Simulation summary

A sheet of SnS2 (tin sulfide) was studied in HSEsol, where its theoretical direct gap Eg,dir equals 2.639 eV.